| compound | symmetry | case | theory | remark | result |
|---|---|---|---|---|---|
| RuCo$_2$Ni | P4/mmm, No. 123 | - | WC | not the ground state | density of states within about 0.2 eV of the Fermi energy 1.381 states/eV per atom; Fermi velocity averaged over the Fermi surface 2.672 10⁵ m/s; spin polarisation of the electronic states near the Fermi level -34.09 %; largest atomic spin magnetic moment 1.283 μB |
| SrMnSO$_2$ | P4/mmm, No. 123 | - | DFT-PBE | not the ground state | density of states within about 0.2 eV of the Fermi energy 0.536 states/eV per atom; spin polarisation of the electronic states near the Fermi level 50.38 %; largest atomic spin magnetic moment 3.004 μB |
| InP3 | R-3m | - | DFT-PBEsol | doubtful | density of states within about 0.2 eV of the Fermi energy 0.132 states/eV per atom |
| gamma-molybdenum monocarbide | - | at a pressure of 9 GPa | DFT-PBE | - | density of states within about 0.2 eV of the Fermi energy 0.210 states/eV per atom; Fermi velocity averaged over the Fermi surface 5.652 10⁵ m/s; ħω_p (directional average) 4.266 eV; unscreened plasma energy in the basal plane 4.423 eV; free-carrier plasma energy in the c direction 3.933 eV; direction-averaged resistivity scaling figure of merit (ρ$_{0λ}$) 16.23 10⁻¹⁶ Ω m² |
| C40 VSi2 | P6422 | - | PW91 | - | density of states within about 0.2 eV of the Fermi energy 0.575 states/eV per atom |
| ZrSiGe$_2$ | P$\bar{4}$m2, No. 115 | - | DFT (r2SCAN) | - | density of states within about 0.2 eV of the Fermi energy 0.372 states/eV per atom; Fermi velocity averaged over the Fermi surface 3.113 10⁵ m/s |
| Li$_3$Al$_2$ | R$\bar{3}$m, No. 166 | +2.4% (11$\bar{2}$0) biaxial strain | r²SCAN+D3(BJ) | - | density of states within about 0.2 eV of the Fermi energy 0.186 states/eV per atom |
| LaFe$_2$TiO$_6$ | P3m1, No. 156 | - | LDA+U | - | density of states within about 0.2 eV of the Fermi energy 0.206 states/eV per atom; spin polarisation of the electronic states near the Fermi level -100 %; largest atomic spin magnetic moment 3.966 μB |